According to PBEsol+SOC, B2 ScPt (space group Pm-3m) has a density of states within about 0.2 eV of the Fermi energy of 0.625 states/eV per atom and a mean Fermi speed of 6.507 10⁵ m/s.

According to SG4, scandium titanium nitride (Sc₂TiN) (space group Immm) has a density of states within about 0.2 eV of the Fermi energy of 0.833 states/eV per atom and a mean Fermi speed of 2.272 10⁵ m/s.

At the rMS-RPBEl level, platinum molybdenum telluride (PtMoTe₄) (space group P-6m2) shows a density of states within about 0.2 eV of the Fermi energy of 0.449 states/eV per atom.

At the r2SCAN meta-GGA level, PdCoO₂ delafossite (under uniaxial strain of +1.5% in the [1-100] direction, other dimensions fixed) shows a density of states within about 0.2 eV of the Fermi energy of 0.127 states/eV per atom, an energy difference ΔE with respect to the unstrained lattice of 2.345 meV per atom and a tension-positive uniaxial stress of 4.915 GPa.

According to HSE06 hybrid DFT, platinum zinc antimonide (Pt₆ZnSb) (space group Fm-3m) has a density of states within about 0.2 eV of the Fermi energy of 0.473 states/eV per atom.

At the r2SCAN meta-GGA level, Nb₃TiCN₃ (space group P4mm) shows a density of states within about 0.2 eV of the Fermi energy of 0.435 states/eV per atom.

According to DFT (PBEsol), CsCl-type rhodium aluminide (-1% uniaxial deformation along [110]) has a density of states within about 0.2 eV of the Fermi energy of 0.295 states/eV per atom, a mean Fermi speed of 5.391 10⁵ m/s, an energy difference ΔE with respect to the unstrained lattice of 1.164 meV per atom and a tension-positive uniaxial stress of -2.842 GPa.

At the DFT-LDA level, the Sr-Rh-Ga compound SrRhGa (space group P4/nmm) (-0.75% biaxial strain parallel to (001)) shows a density of states within about 0.2 eV of the Fermi energy of 0.323 states/eV per atom, an energy difference ΔE with respect to the unstrained lattice of 1.159 meV per atom and a mean biaxial stress (tension positive) of -0.970 GPa.